Q: What does B3LYP-D4/C-PCM with no outer waters give for [Mn(OH)4]2− in water (tetrahedral, sextet)?
A: The Mn–O distance to the hydroxido ligand is 2.070 Å.